DFT results

Crystal; Space group; Case; Theory; Remark; Result
MnTa2F12; P-1; -; SOGGA; doubtful; conduction-band effective mass 3.07 m₀
AgInGa2; P4/mmm; Au-for-Ag substitution (Au_Ag), 1 in 8; HSE; -; DOS near E_F (about ±0.4 eV) 0.321 states/eV per atom
Ti5Cu3; P4/mmm; neutral Cu vacancy (V_Cu) (site 1 of 2), 32-atom cell, Cu-rich; LDA; doubtful: it includes the strain energy of another functional's geometry; E_f 1.59 eV
Hf2CuZn6; P-3m1; -; r²SCAN; -; E_f -0.17 eV/atom
WMo2Ge6; Immm; (0 1 0) surface, 4.1 Å film; PET-OMat-S (machine-learned potential); -; surface energy σ 1.28 J m⁻²
Ca5P3H; P63/mcm; -; r2SCAN+D3(BJ); -; "theoretical max. energy gap near E_F 0.947 eV; theoretical energy gap between occupied and unoccupied states 0.947 eV"
Ca2LaIr; Pnma; (1 1 0) surface, 8.9 Å film; HSE12s; -; E_vac − E_F 2.78 eV
EuOBr; P4/nmm; -; r2SCAN+SOC; -; "DOS near E_F (about ±0.4 eV) 0.698 states/eV per atom; maximum local spin moment 5.914 μ_B; max. abs. orbital moment on a single atom 0.449 μ_B"
LiZrCuAu3; R3m; -; MS0; -; E_f -0.40 eV/atom
Mg6La2Ge3; P-62m; (10-10) surface, 21.3 Å film; GGA-PBEsol; -; DOS near E_F (about ±0.2 eV) 0.327 states/eV per atom
In3AsSSe2; Pmn21; -; r²SCAN; -; conduction-band effective mass 0.13 m₀
ordered Hf0.75Ti0.25SSe; Cm; nanosheet, 2 layers; r2SCAN+D3(BJ); -; electron affinity 5.49 eV
LaYAl2; P4/mmm; Pb-for-Al substitution (Pb_Al), 1 in 16; optB88-vdW; doubtful: it includes the strain energy of another functional's geometry; energy of substitution 0.11 eV
Zr2NbIn; P4/mmm; (1 1 0) surface, 12.4 Å film; r²SCAN; -; E_vac − E_F 4.26 eV
Zr2Ni3CuGa2; P3m1; (11-20) surface, 6.1 Å film; HSE; doubtful: it includes the strain energy of another functional's geometry; surface energy σ 2.03 J m⁻²
MgSc2Pd3; P4/mmm; neutral Pd vacancy (V_Pd) (next to 4 Mg, 6 Pd and 4 Sc), 24-atom cell, from the pure elements; GGA-PBEsol; -; E_f 1.98 eV
Sr3CoRuO6; R-3c; -; SCAN+rVV10; doubtful: the run may have ended in a false, metastable or unconverged electronic or spin state; theoretical energy gap between occupied and unoccupied states 0.000 eV
Hf2CN; I41/amd; (1 0 1) surface, 8.1 Å film; r2SCAN+D3(BJ)-ATM; -; E_vac − E_F 2.29 eV
CaCo4In6; I-42m; (0 0 1) surface, 14.3 Å film; SevenNet-0 (machine-learned potential); -; surface energy σ 0.80 J m⁻²
NiAs-type AlAs; P63/mmc; -; revTPSS; -; DOS near E_F (about ±0.4 eV) 0.209 states/eV per atom
CaAg2Se2; P-3m1; -; GGA-PBEsol; -; K_0 61 GPa
CuSiO3; Pmma; P-for-Si substitution (P_Si), 12.5% P; HSE06+D3(BJ); not the ground state; "total spin magnetic moment of the cell 7 μ_B; maximum local spin moment 0.738 μ_B"
PbFe2HfO6; Amm2; neutral O vacancy (next to 2 Fe and 1 Hf), 30-atom cell, from the pure elements; HSE; "not the ground state; doubtful: it includes the strain energy of another functional's geometry"; E_f 4.47 eV
MgZr2Au3; -; (101)-cut slab, about 12 Å thick ({301} on the underlying tetragonal axes), with Cu for the outermost Au; HSE; -; E_vac − E_F 3.84 eV